Calculated properties

LiCo2O4 (P2/m), ε = +1.5% along [010], all other strain components zero
functional: PBE
spin polarisation near the Fermi level: -88.33 %
largest spin moment on one atom: 0.443 μB
uniaxial stress, positive in tension: 4.698 GPa

Sr2ScReO6 (Fm-3m)
functional: r2SCAN
remark: doubtful
spin polarisation near the Fermi level: 99.13 %
largest spin moment on one atom: 1.555 μB

K3NaCuCl6 (R-3m)
functional: PBEsol
remark: doubtful: the average over energy may be far from the value at the Fermi level itself, and can even change the other way
spin polarisation near the Fermi level: -56.91 %

Bi2RuFeO6 (R3), (0001) in-plane biaxial strain of -2%
functional: PBEsol
spin polarisation near the Fermi level: 27.28 %
largest spin moment on one atom: 3.593 μB
energy relative to the unstrained cell: 6.866 meV/atom
mean in-plane stress, positive in tension: -4.351 GPa

TiVO4 (Imm2)
functional: RPBE
remark: doubtful: differences from other cells or methods may come from unequal k-meshes, smearings or other settings
spin polarisation near the Fermi level: 96.71 %

beta-H2CoO2, (0001) in-plane biaxial strain of +1.6%
functional: rev-vdW-DF2
spin polarisation near the Fermi level: -99.88 %
largest spin moment on one atom: 2.615 μB
energy relative to the unstrained cell: 2.273 meV/atom
mean in-plane stress, positive in tension: 2.527 GPa

MgNd2Cu2 (P4/mbm), (001) plane strained biaxially by -2.4%, remaining dimensions unchanged
functional: PBEsol
spin polarisation near the Fermi level: 82.90 %
largest spin moment on one atom: 3.145 μB
mean in-plane stress, positive in tension: -2.737 GPa

YTiSi (P4/nmm)
functional: r2SCAN
spin polarisation near the Fermi level: -28.98 %
largest spin moment on one atom: 0.686 μB